First-principles data

Formula, System, Functional, Remark, Result
polar orthorhombic (Pca21) HfO2, (001) film at +1% biaxial strain, PBEsol, not checked against measurements, lattice constant a 5.281 Å; lattice constant b 5.068 Å; lattice constant c 5.010 Å
polar orthorhombic (Pca21) Hf0.5Zr0.5O2 with uncompensated vacancies on 1.56% of the O sites, "(111) film at 0% biaxial strain, one quasi-random Hf16Zr16O63 cell", r2SCAN, not checked against measurements, lattice constant a 5.264 Å; lattice constant b 5.054 Å; lattice constant c 5.071 Å
Yb-doped wurtzite AlN with Yb on 4.17% of cation sites, "stress-free, Al46Yb2N48 SQS supercell, one configuration", LDA, not checked against measurements, lattice constant a 3.114 Å; lattice constant c 4.966 Å
"CaTiO3 (perovskite, 8 f.u. cell, 4 Y in place of Ca, 4 Al in place of Ti)", "SQS, no configurational averaging, zero stress, space group: P1, pseudocubic axes: a ≤ b ≤ c", LDA, not checked against measurements, lattice constant a 3.698 Å; lattice constant b 3.730 Å; lattice constant c 3.730 Å; volume per formula unit 51.44 Å³
"HfO2:(Y,Ta) in the polar Pca2₁ phase, on 6.25% and 6.25% of cation sites respectively", "(001) film, 0% biaxial strain, one Hf28Y2Ta2O64 SQS", LDA, not checked against measurements, lattice constant a 5.189 Å; lattice constant b 4.989 Å; lattice constant c 5.009 Å
Sr/Ta co-substituted anatase TiO2 with 1 Sr and 2 Ta on the Ti sublattice per 16 f.u., "stress-free C2 structure, lowest-energy arrangement identified, parent anatase axes, a ≤ b", r2SCAN+rVV10, not checked against measurements, lattice constant a 3.793 Å; lattice constant b 3.793 Å; lattice constant c 10.101 Å; volume per formula unit 36.34 Å³; largest deviation of a cell angle from 90° 0.2 degrees
Al0.75Sc0.25N in the NaCl (B1) structure with 12.5% zirconium on the metal sites and compensating metal vacancies on 4.17% of them, "stress-free, Al28Sc12Zr6N48 SQS supercell, one configuration", r2SCAN+rVV10, not checked against measurements, lattice constant a 4.265 Å
"polar orthorhombic ZrO2 whose cation sites are 6.25% La and 3.12% Ge, with 1.56% of the O sites vacant to compensate", "stress-free, Zr29La2GeO63 SQS supercell, one configuration", r2SCAN+rVV10, not checked against measurements, lattice constant a 5.283 Å; lattice constant b 5.104 Å; lattice constant c 5.133 Å